DFT results

When Mn6AlGe (space group P-6m2) is calculated with MACE-MPA-0 (machine-learned potential) (remark: not the ground state), the frequency of the lowest Γ-point optical mode (negative values denote imaginary frequencies) is 75.28 1/cm.
We ran DFT-r2SCAN on indium germanate (space group C2/m) (pressurized to 9 GPa) and found that its bulk modulus K is 166 GPa.